Simulation summary

## Cu2PtNiAl4 [Fmm2]
DFT-LDA results
density of states within about 0.4 eV of the Fermi level: 0.242 states/eV per atom

## hexagonal W3Co2Al3 [P-62m, No. 189], +1.2% biaxial strain in the (11-20) plane
SOGGA results
volume: 14.2 Å³/atom

## Ti2MnRh2AuGa2 [P-4m2]
mBEEF results
volume: 14.1 Å³/atom

## orthorhombic Ag2PdF3Br [Amm2, No. 38]
SevenNet-l3i5 (machine-learned potential) results
remark: without LO-TO splitting
top optical phonon: 450 cm-1

## ScIn2S4 [Imma]
DFT (PBEsol) results
computed band gap: 0.00 eV

## tetragonal MnFeCo3Ni3 [P4mm, No. 99]
MEAM (force field) results
lowest optical phonon at the zone centre (negative if imaginary): 140.7 cm⁻¹

## hexagonal KCdCO3F [P-6m2, No. 187]
GLLB-SC results
remark: doubtful
hole mass (harmonic mean over directions): 5.737 m_e

## SnGeS3 [P-31m]
r2SCAN+rVV10 results
energy of formation: -0.41 eV/atom

## cubic W3Au [Pm-3n, No. 223], +1.6% uniaxial strain along [111], other dimensions held
EAM (force field) results
energy relative to the unstrained cell: 6.340 meV/atom
uniaxial stress, positive in tension: 7.401 GPa

## tetragonal MnAl [P4/mmm, No. 123], -0.75% uniaxial strain along [001]
MS-PBEl results
density of states within about 0.2 eV of the Fermi level: 0.498 states/eV per atom
mean Fermi velocity: 5.059 10⁵ m/s
spin polarisation near the Fermi level: -41.79 %
largest spin moment on one atom: 2.571 μB
energy relative to the unstrained cell: 0.565 meV/atom
uniaxial stress, positive in tension: -1.135 GPa
observed: unstrained MnAl (τ, P4/mmm): ordered moment 1.94 μB (for Mn)

## rhombohedral BePb3Te3S [R3m, No. 160], on the lattice of BeHg3Te3S
TASK results
computed band gap: 0.00 eV

## Mg3Rh4Ga [P4/mmm]
HSE06 hybrid DFT results
volume: 14.3 Å³/atom

## orthorhombic BaCe2O4 [Cmcm, No. 63]
DFT (PBEsol) results
largest spin moment on one atom: 0.766 μB

## orthorhombic Ni3O4 [Cmmm, No. 65], +3% biaxial strain in the (001) plane
DFT (PBEsol) results
density of states within about 0.2 eV of the Fermi level: 0.654 states/eV per atom
energy relative to the unstrained cell: 11.27 meV/atom
mean in-plane stress, positive in tension: 6.716 GPa

## tetragonal Sc5Ag4Cd [P4/mmm, No. 123]
MACE-MPA-0 (machine-learned potential) results
energy of formation: -0.29 eV/atom

## monoclinic CsAlTe2 [C2/c, No. 15]
HSE06 hybrid DFT results
bulk modulus: 10 GPa